DFT results

HSE06 hybrid DFT gives ordered Bi2Te0.5S2.5 [C2/m] a calculated minimum vertical gap between the valence and conduction bands of 1.03 eV, a calculated Eg (with SOC) of 0.31 eV and a calculated smallest direct gap including spin–orbit coupling (SOC) of 0.31 eV.

HSE06 hybrid DFT gives AsH2RbZn2 [Cmcm] a calculated minimum vertical gap between the valence and conduction bands of 2.81 eV and a calculated Eg (with SOC) of 2.60 eV.

HSE06 hybrid DFT predicts that Cu2F6Hg2S [Fd-3m] has a calculated minimum vertical gap between the valence and conduction bands of 2.72 eV.

HSE06 hybrid DFT predicts that Cs2PtTe2 [Immm] has a calculated minimum vertical gap between the valence and conduction bands of 2.34 eV, a calculated Eg (with SOC) of 1.75 eV and a calculated smallest direct gap including spin–orbit coupling (SOC) of 2.30 eV.